First-principles data

Zn2TeS (Cm) by r²SCAN -> shortest Zn–S bond length 2.33 angstrom, shortest Zn–Te bond length 2.60 angstrom
orthorhombic Li2CdSiO4 (Pmn2_1) by r²SCAN -> shortest Si–O bond length 1.64 angstrom, shortest Li–O bond length 1.94 angstrom, shortest Cd–O bond length 2.17 angstrom
orthorhombic Bi3CuO6 (bismuth copper oxide) (Cmc2_1) by r²SCAN -> shortest Cu–O bond length 1.86 angstrom, shortest Bi–O bond length 2.16 angstrom
orthorhombic KP4N7 (Pnma) by r²SCAN -> shortest P–N bond length 1.57 angstrom, shortest K–N bond length 2.88 angstrom
chalcopyrite MgSiN2 by r²SCAN -> shortest Si–N bond length 1.75 angstrom, shortest Mg–N bond length 2.09 angstrom
orthorhombic In2CrSbO8 (Cmmm) by r²SCAN+U -> shortest Cr–O bond length 1.79 angstrom, shortest Sb–O bond length 1.93 angstrom, shortest In–O bond length 2.10 angstrom
monoclinic Bi2TeO6 (P2_1/c) by r²SCAN -> shortest Te–O bond length 1.92 angstrom, shortest Bi–O bond length 2.17 angstrom
rhombohedral CaC6 (calcium carbide) (R-3m) by r²SCAN -> shortest C–C bond length 1.44 angstrom, shortest Ca–C bond length 2.66 angstrom
tetragonal Ag3CuIn4Te8 (silver copper indium telluride) (P-4) by r²SCAN+rVV10 -> shortest Cu–Te bond length 2.59 angstrom, shortest Ag–Te bond length 2.76 angstrom, shortest In–Te bond length 2.80 angstrom
Ta3O7F (Cmmm) by r²SCAN -> shortest Ta–O bond length 1.90 angstrom, shortest Ta–F bond length 1.95 angstrom
monoclinic Ca3IrO6 (calcium iridium oxide) (P2_1/c) by r²SCAN -> shortest Ir–O bond length 1.92 angstrom, shortest Ca–O bond length 2.26 angstrom
orthorhombic Sn(SCN)F (Pnma) by r²SCAN+rVV10 -> shortest C–N bond length 1.18 angstrom, shortest C–S bond length 1.62 angstrom, shortest Sn–N bond length 2.20 angstrom, shortest Sn–F bond length 2.22 angstrom
MgBe2As2 (P-3m1) by r²SCAN -> shortest Be–As bond length 2.30 angstrom, shortest Mg–As bond length 2.76 angstrom
Sr2Nb5O9 (P4/mmm) by r²SCAN -> shortest Nb–O bond length 1.94 angstrom, shortest Sr–O bond length 2.77 angstrom
monoclinic AgGe2As3 (Cc) by r²SCAN -> shortest Ge–As bond length 2.40 angstrom, shortest Ag–As bond length 2.53 angstrom
monoclinic SbTeI (C2/m) by r²SCAN+rVV10 -> shortest Sb–Te bond length 2.84 angstrom, shortest Sb–I bond length 3.21 angstrom
monoclinic Sr6GaRu2O12 (strontium gallium ruthenium oxide) (C2/m) by r²SCAN -> shortest Ru–O bond length 1.94 angstrom, shortest Ga–O bond length 1.97 angstrom, shortest Sr–O bond length 2.44 angstrom
Sr3Fe2PdO9 (P-3m1) by r²SCAN+U -> shortest Fe–O bond length 1.91 angstrom, shortest Pd–O bond length 1.98 angstrom, shortest Sr–O bond length 2.73 angstrom
In2ZrF6 (C2/m) by r²SCAN+rVV10 -> shortest Zr–F bond length 2.00 angstrom, shortest In–F bond length 2.49 angstrom
tetragonal La3CrN5 (lanthanum chromium nitride) (I4/mcm) by r²SCAN -> shortest Cr–N bond length 1.72 angstrom, shortest La–N bond length 2.52 angstrom
fcc LaH3 by r²SCAN -> shortest H–H bond length 2.41 angstrom, shortest La–H bond length 2.41 angstrom
tetragonal Nb9O21(PO4) (I-4) by r²SCAN -> shortest P–O bond length 1.54 angstrom, shortest Nb–O bond length 1.78 angstrom
orthorhombic FeSbO4 (Cmmm) by r²SCAN+U -> shortest Sb–O bond length 1.96 angstrom, shortest Fe–O bond length 2.00 angstrom
cubic Ba2HfZrS6 (barium hafnium zirconium sulfide) (Fm-3m) by r²SCAN+rVV10 -> shortest Hf–S bond length 2.49 angstrom, shortest Zr–S bond length 2.51 angstrom, shortest Ba–S bond length 3.53 angstrom
orthorhombic perovskite SrTcO3 (Pnma) by r²SCAN -> shortest Tc–O bond length 2.00 angstrom, shortest Sr–O bond length 2.54 angstrom
orthorhombic Sr3Ru2O7 (strontium ruthenium oxide) (Ccce) by r²SCAN -> shortest Ru–O bond length 1.98 angstrom, shortest Sr–O bond length 2.47 angstrom
Sc5GeTe4 (I4/m) by r²SCAN -> shortest Sc–Ge bond length 2.64 angstrom, shortest Sc–Te bond length 2.92 angstrom
orthorhombic NaCuZrS3 (sodium copper zirconium sulfide) (Cmcm) by r²SCAN -> shortest Cu–S bond length 2.27 angstrom, shortest Zr–S bond length 2.58 angstrom, shortest Na–S bond length 2.91 angstrom
monoclinic Gd4Al4O11 (gadolinium aluminum oxide) (Pm) by r²SCAN -> shortest Al–O bond length 1.88 angstrom, shortest Gd–O bond length 2.30 angstrom
tetragonal Na3MoO4Cl (P4/nmm) by r²SCAN -> shortest Mo–O bond length 1.77 angstrom, shortest Na–O bond length 2.33 angstrom, shortest Na–Cl bond length 2.57 angstrom
orthorhombic Pb2TiO4 (lead titanium oxide) (Pnma) by r²SCAN -> shortest Ti–O bond length 1.82 angstrom, shortest Pb–O bond length 2.43 angstrom
tetragonal Sr2FeO4 (strontium iron oxide) (I4/mmm) by r²SCAN -> shortest Fe–O bond length 1.92 angstrom, shortest Sr–O bond length 2.50 angstrom